DFT results

a-InGaZnO4 cooled at a rate of 3 × 10¹² K/s, O atom (neighbours Ga at 1.82 Å (which has 4 O), Zn at 1.89 Å (3 O), In at 2.23 Å (6 O); 2.67 Å from the defect) at an O vacancy (charge 0; the missing O was bonded to 1 Ga and 2 Zn; nearest metals Zn at 1.5 Å, Ga at 1.7 Å, Zn at 1.9 Å, Zn at 3.2 Å and Zn at 3.5 Å), 1 eV broadening, energy scale calibrated to ZnO's measured peak by r²SCAN with half a core hole (remark: such values missed their lab check; a learned potential made the glass) => X-ray absorption onset E_onset at the O K edge (0.25 Mb criterion) 531.67 eV, centroid energy of the O K-edge absorption spectrum between 528 and 548 eV 538.85 eV, O K-edge XAS peak position (1st of 2 peaks) 534.3 eV, energy of the 2nd of 2 maxima in the oxygen K-edge X-ray absorption spectrum 546.6 eV